With HSE06 on r2SCAN+rVV10 geometries, we obtain for polar orthorhombic (Pca21) ZrO2 with Gd on 6.25% of the cation sites and compensating vacancies on 1.56% of the O sites ((001) film, 0% biaxial strain, one Zr30Gd2O63 SQS) (remark: not checked against measurements; 4f levels left out) a computed VBM–CBM gap (counting any defect levels) of 5.04 eV.